Calculated properties

| compound | space group | method | result |
|---|---|---|---|
| CaHf2N3 | C2/m | r²SCAN | decomposition energy ΔE_d (compound minus competing phases) 20 meV atom⁻¹; N(E_F) 0.18 per eV per atom |
| LuYInSbO7 | Imma | r²SCAN | decomposition energy ΔE_d (compound minus competing phases) 23 meV atom⁻¹; energy of cohesion 5.76 eV/atom |
| Na5Cd12In12 | I-43m | r²SCAN | decomposition energy ΔE_d (compound minus competing phases) 20 meV atom⁻¹; N(E_F) 0.17 per eV per atom |
| K4Ga3AlO8 | Pca21 | r²SCAN | decomposition energy ΔE_d (compound minus competing phases) 2 meV atom⁻¹ |